Computed values

When CoPd (space group P3m1, #156) (-1% biaxial strain parallel to (11-20)) is calculated with PBE, the volume is 13 A^3/atom.
When tetragonal CaTiO3 (under uniaxial strain of +2.25% in the [100] direction, other dimensions fixed) is calculated with PBE, the mean NN distance is 2.066 Å, the shortest Ti–X distance (X in the first shell) is 1.957 Å and the longest Ti–X distance (X = first-shell neighbor) is 1.990 Å.
When Ga4PAs3 (space group I-42m) is calculated with PBE+D3(BJ), the volume is 22 A^3/atom.
We ran HSE06 on a sheet of VSe2 (+2% biaxial strain in its plane) (remark: doubtful: the run may have ended in a false, metastable or unconverged electronic or spin state) and found that its valence band maximum below the vacuum level is 6.3 eV.